{"formula": "Ag-Cu-Al compound Ag₅Cu₂Al₇", "sg": "P6̄m2, No. 187", "case": "Si_Al (site 1 of 4), 14.3% Si-doped", "xc": "DFT-r2SCAN", "remark": "doubtful: the cells may differ in a second way, such as a distortion that only some of them made, so their differences needn't come from the stated change", "lattice parameter along the a axis [Å]": 2.885, "unit-cell edge length c [Å]": 30.12, "mean dopant–neighbour distance over the 12 closest atoms [Å]": 2.766, "lattice volume change on a per-atom basis [%]": -0.415}
{"formula": "ordered In₀.₈Ga₀.₂As₀.₈Sb₀.₂", "sg": "I4̄m2, No. 119", "case": "(100) surface, 4.3 Å thick film", "xc": "DFT-r2SCAN", "calculated band gap E_g [eV]": 0.94}
{"formula": "Ir₂HgO₆ (iridium mercury oxide)", "sg": "P3̄1m, No. 162", "case": "V_Ir×, relative to the pure elements, supercell of 27 atoms", "xc": "SCAN", "remark": "doubtful: it includes the strain energy of another functional's geometry", "formation enthalpy [eV]": 4.11}
{"formula": "Cs2Ga2As2O", "sg": "C2/m", "case": "(110) surface, 3.8 Å film", "xc": "HISS+SOC", "remark": "doubtful: it includes the strain energy of another functional's geometry", "E_surf [J/m2]": 0.25}
{"formula": "Sr-Ag-Zn compound SrAg₆Zn₆", "sg": "C2/m, No. 12", "xc": "DFT-HSE06", "D(E) averaged from about 0.4 eV below to about 0.4 eV above E_F [states/eV per atom]": 0.278}
{"formula": "YAu6Al", "sg": "C2/m", "case": "(010) surface, 6.5 Å film", "xc": "DFT-PBEsol", "mean distance to the closest neighbouring atom [Å]": 2.732, "slab thickness d between the centres of the outermost atoms [Å]": 4.505, "min. internuclear distance [Å]": 2.570}
{"formula": "NaSnF2Br", "sg": "P21/m", "case": "(010) surface, 8.1 Å film", "xc": "DFT-HSE06", "ionization potential (IP) [eV]": 6.18}
{"formula": "Ir₆Zn₅Ge (iridium zinc germanide)", "sg": "Cmmm, No. 65", "xc": "DFT-r2SCAN", "D(E) averaged from about 0.4 eV below to about 0.4 eV above E_F [states/eV per atom]": 0.423}
{"formula": "Ni3InN", "sg": "Pm-3m", "case": "Cd substituting for In, 1 in 8", "xc": "DFT-r2SCAN", "D(E) averaged from about 0.4 eV below to about 0.4 eV above E_F [states/eV per atom]": 0.445}
{"formula": "Cs₂HgF₆ (cesium mercury fluoride)", "sg": "Fm3̄m, No. 225", "xc": "DFT-PBEsol", "remark": "doubtful: the cells may be in different spin or electronic states, so their differences needn't come from the stated change", "D(E) averaged from about 0.2 eV below to about 0.2 eV above E_F [states/eV per atom]": 1.117}
{"formula": "Ge1 Si5 W3", "sg": "Fmm2, No. 42", "case": "Bi_Si (next to 1 Ge, 4 Si and 5 W), 1/15 substitution", "xc": "DFT-r2SCAN", "D(E) averaged from about 0.4 eV below to about 0.4 eV above E_F [states/eV per atom]": 0.158}
{"formula": "Al2 As1 In3 N2 P2", "sg": "Pm, No. 6", "xc": "DFT-r2SCAN", "V/N [Å³ per atom]": 19.5}
{"formula": "Zr-Nb-Mo compound ZrNb₂Mo₂", "case": "film, in (001) orientation,, film thickness ~9 Å, plane indexed on the ordered lattice", "xc": "DFT-PBEsol", "work function φ [eV]": 4.51}
{"formula": "Hg1 In3 P3 S3 Zn2", "sg": "Cm, No. 8", "xc": "PET-MAD-S 1.6+D3(BJ) (machine-learned potential)", "polycrystalline shear wave velocity [km s⁻¹]": 2.344, "Debye temperature from elastic constants [K]": 272.9}
{"formula": "MgAg3Ga3", "sg": "R-3", "xc": "DFT-r2SCAN", "lattice parameter along the a axis [Å]": 7.705, "unit-cell edge length c [Å]": 15.61, "density [g/cm³]": 6.915, "mean distance to the closest neighbouring atom [Å]": 2.581, "min. internuclear distance [Å]": 2.553}
{"formula": "La1 Ni1 Rh1 Sb1 Sn1", "sg": "Cmme, No. 67", "case": "Bi_Sb, 1/6 substitution", "xc": "DFT-r2SCAN", "ΔE_sub [eV]": 0.98}